LaAgSbF (P4/nmm), under uniaxial strain of -2% in the [001] direction by HSE06 hybrid DFT => theoretical band gap 0.2 eV
PtCo2Ge2 (P4/mbm) by DFT (PBEsol) => density of states within about 0.2 eV of the Fermi level 0.646 states/eV per atom
MgAuP (P63/mmc), at 12 GPa by vdW-DF2 => volume 17 Å³ per atom
C10H7N3 (P-1), +2.4% biaxial strain in the (010) plane by r2SCAN+D3(BJ) => lattice constant a 6.800 Å, lattice constant b 6.765 Å, lattice constant c 9.597 Å, density 1.355 g/cm³, mean distance to the nearest neighbour 1.149 Å, shortest distance from H to its first shell of neighbours 1.013 Å